Crystal; Case; Method; Remark; Result
polar o-HfO2 co-doped on the cation sublattice with Sc (12.5%) and Nb (12.5%); fully relaxed, single Hf24Sc4Nb4O64 SQS; r²SCAN+rVV10; not checked against measurements; "Hill bulk modulus 212 GPa; Hill shear modulus 115 GPa"
bare ruthenium(0001); "reaction Ru(EtCp)(NC4H4) → Ru(EtCp)* + NC4H4* (Ru(EtCp)(NC4H4) = (ethylcyclopentadienyl)(pyrrolyl)ruthenium) at a full inhibitor layer of acetic acid (bound by AcOH → C2H3O2* + ½ H2; 7.6 per nm²), in-plane cell area 1.57 nm², pressure of the gas 10 Pa"; transition-state theory on r²SCAN+rVV10; "not checked against measurements; a structure isn't fully relaxed; a surface atom is drawn up, over an unknown barrier; from a constrained structure, not a true saddle; its electronic state is in doubt; the inhibitors move aside, over an unknown barrier; with estimated vibrations"; "log10 of the prefactor of the reaction from the adsorbed state in s⁻¹ (250 °C) 12.9; log10 of the rate constant of the reaction from the adsorbed state in s⁻¹ (250 °C) -63.9"